First-principles data

Within r2SCAN, rhombohedral Sc3IrZn8 [R3m, rhombohedral] is found to have an electrons per atom (filled shells, Sc 3d) of 2.2, a band centre from the Fermi level (filled shells, Sc 3d) of -1.80 eV, an electrons per atom (filled shells, Ir 5d) of 8.3, a band centre from the Fermi level (filled shells, Ir 5d) of -2.52 eV, an electrons per atom (filled shells, Zn 3d) of 10 and a band centre from the Fermi level (filled shells, Zn 3d) of -7.70 eV.
Within r2SCAN, tetragonal ScPd6Sn [P4/mmm, tetragonal] is found to have an electrons per atom (filled shells, Sn 5p) of 2.4 and a band centre from the Fermi level (filled shells, Sn 5p) of -4.34 eV.
hexagonal ordered ScMgIn0.5Ga0.5 [P-6m2, hexagonal] was studied in r2SCAN, where its electrons per atom (filled shells, Sc 3d) equals 1.9, its band centre from the Fermi level (filled shells, Sc 3d) equals -1.20 eV, its electrons per atom (filled shells, In 5s) equals 1.4, its band centre from the Fermi level (filled shells, In 5s) equals -5.92 eV, its electrons per atom (filled shells, In 5p) equals 3.3 and its band centre from the Fermi level (filled shells, In 5p) equals -2.00 eV.
Within r2SCAN, LiLa2Pt4Si3 [P-4m2] is found to have an electrons per atom (filled shells, Si 3p) of 2.9 and a band centre from the Fermi level (filled shells, Si 3p) of -3.71 eV.